Task: estimate the MS2 result for ordered Mg0.5Cd0.5S0.5Te0.25Se0.25 (Pm, #6) (remark: doubtful: it includes the strain energy of another functional's geometry).
Answer: ΔH_mix relative to MgCdSSe (Pmc21) and MgCdSTe (Pmc21) 8.344 meV/atom